First-principles data

Q: What does PBEsol ΔSCF on r2SCAN+rVV10 geometries give for a surface Ir atom (bonded to 9 Ir, and to C of the adsorbate; 0.3 Å above the adsorbate-free surface's top heavy atom; one of 2 alike) beside reacted Mo(CO)6 (split into C4MoO4 (on Ir) and 2 × CO (on Ir)) on uncovered (111) face of iridium (coverage 0.98 per nm²) (remark: its lab check passed, but had no case like this; other products may be lower)?
A: The core-level Ir 4f7/2 binding energy (from the Fermi level, calibrated to one measured line) is 60.97 eV and the core-level Ir 4f7/2 binding-energy shift (relative to the substrate's own line) is 0.16 eV.